Simulation summary

crystal, space group, system, method, remark, result
AlB2-type zirconium diboride, P6/mmm, "vanadium on the zirconium site, substituted fraction x = 1/8", DFT (PBEsol), -, density of states within about 0.4 eV of the Fermi level 0.178 states/eV per atom
IrCoSi, P4/nmm, "Ag substituting for Ir, 1 in 8", r2SCAN meta-GGA, "doubtful: a missing or small moment may come from starting with too little spin, or none", density of states within about 0.4 eV of the Fermi level 0.918 states/eV per atom
niobium monosulfide, P-3m1, "Ag_{Nb}, substituted fraction x = 1/18", HSE03, -, density of states within about 0.4 eV of the Fermi level 0.473 states/eV per atom
BiInMg₂, P4/mmm, "Si_{Bi}, substituted fraction x = 1/8", r2SCAN+SOC, -, density of states within about 0.4 eV of the Fermi level 0.350 states/eV per atom
V₂Sc₂GeSi, P4mm, "Sc_{V}[0], calculated in a cell of 24 atoms", r2SCAN meta-GGA, "doubtful: the cells may be in different spin or electronic states, so their differences needn't come from the stated change", density of states within about 0.4 eV of the Fermi level 0.592 states/eV per atom; spin polarisation near the Fermi level 10.71 %; net spin moment of the cell 5.246 μB; largest spin moment on one atom 1.187 μB
NiZrTiSi₃, Pm, -, HLE17, -, density of states within about 0.4 eV of the Fermi level 0.603 states/eV per atom
Ir₇Ti₄Si₆, Im-3m, -, optPBE-vdW, -, density of states within about 0.4 eV of the Fermi level 0.712 states/eV per atom
Mg2PdGa8, P4/mmm, -, BEEF-vdW, -, density of states within about 0.4 eV of the Fermi level 0.359 states/eV per atom
Pd7WAl16, Fmmm, close pair, r2SCAN meta-GGA, -, density of states within about 0.4 eV of the Fermi level 0.367 states/eV per atom
AlZn, P4/nmm, "Al_{Zn}[0], calculated in a cell of 32 atoms", r2SCAN meta-GGA, doubtful, density of states within about 0.4 eV of the Fermi level 0.325 states/eV per atom
La₂Mg, Fmmm, -, DFT (PBEsol), -, density of states within about 0.4 eV of the Fermi level 1.190 states/eV per atom
Zr₄Hf₃CN₆, P1, "v_{Zr}[0] (site 1 of 4), calculated in a cell of 28 atoms", HSE06 hybrid DFT, -, density of states within about 0.4 eV of the Fermi level 0.212 states/eV per atom
InCu₂Ca₅, Fmmm, "Ga_{In}, substituted fraction x = 1/4", GAM, -, density of states within about 0.4 eV of the Fermi level 0.717 states/eV per atom
VTa₄HfC₄, P2/m, "Va_{Ta}[0] (site 1 of 2), calculated in a cell of 30 atoms", r2SCAN-L, -, density of states within about 0.4 eV of the Fermi level 0.386 states/eV per atom
Nb₃Zr₃C₂N₄, P4mm, "v_{Nb}[0] (site 2 of 3), calculated in a cell of 48 atoms", mBEEF, -, density of states within about 0.4 eV of the Fermi level 0.292 states/eV per atom
SnPtHf₆, Pm-3, "v_{Pt}[0], calculated in a cell of 32 atoms", SCAN+rVV10, -, density of states within about 0.4 eV of the Fermi level 0.910 states/eV per atom
MgScIr4Ga2, P4/mmm, "neutral Ga-on-Mg antisite, 32-atom cell", HSE06 hybrid DFT, -, density of states within about 0.4 eV of the Fermi level 0.123 states/eV per atom
BaGa, P63/mmc, "neutral Ga-on-Ba antisite, 24-atom cell", DFT (PBEsol), doubtful, density of states within about 0.4 eV of the Fermi level 0.819 states/eV per atom
PbSnTi₆, Amm2, -, HSE06 hybrid DFT, -, density of states within about 0.4 eV of the Fermi level 0.740 states/eV per atom
Ni₁₂Hf₂P₇, P-6, -, r2SCAN+SOC, -, density of states within about 0.4 eV of the Fermi level 0.446 states/eV per atom
Sr2ZrAlO6, Fm-3m, "Hf substituting for Zr, 1 in 4", DFT (PBEsol), -, density of states within about 0.4 eV of the Fermi level 0.495 states/eV per atom
Ag₇Pd₂, P-62m, "Li_{Ag} (13-fold site), substituted fraction x = 1/21", r2SCAN meta-GGA, -, density of states within about 0.4 eV of the Fermi level 0.277 states/eV per atom
HfGe, Fm-3m, "Oᵢ[0], calculated in a cell of 32 atoms", DFT-LDA, -, density of states within about 0.4 eV of the Fermi level 0.286 states/eV per atom
AuSrF₄, I4/mcm, -, optB88-vdW, -, density of states within about 0.4 eV of the Fermi level 0.444 states/eV per atom
InIrO₄, P2₁/c, -, HISS, -, density of states within about 0.4 eV of the Fermi level 0.006 states/eV per atom
TiZr₄HfSc₂, P4/mmm, -, DFT (PBEsol), -, density of states within about 0.4 eV of the Fermi level 1.431 states/eV per atom
Al₇Cr, Fm-3m, -, PBEsol+SOC, -, "density of states within about 0.4 eV of the Fermi level 0.512 states/eV per atom; largest spin moment on one atom 2.703 μB; largest orbital moment on one atom, in size 0.011 μB"
Au₂LaGe₂, I4/mmm, "v_{Au}[0], calculated in a cell of 25 atoms", HSE06 hybrid DFT, -, density of states within about 0.4 eV of the Fermi level 0.261 states/eV per atom
Al₄GaFe₇, P-3m1, -, r2SCAN meta-GGA, -, density of states within about 0.4 eV of the Fermi level 0.597 states/eV per atom; spin polarisation near the Fermi level -39.02 %; largest spin moment on one atom 2.511 μB
Hf4ZnN2, P21/m, "neutral Hf-on-Zn antisite, 28-atom cell", DFT (PBEsol), -, density of states within about 0.4 eV of the Fermi level 0.412 states/eV per atom
V5Sb4, I4/m, "W substituting for V (12-fold site), 1 in 15", OFR2, -, density of states within about 0.4 eV of the Fermi level 0.716 states/eV per atom
LuPo, Fm-3m, -, r2SCAN meta-GGA, -, density of states within about 0.4 eV of the Fermi level 0.679 states/eV per atom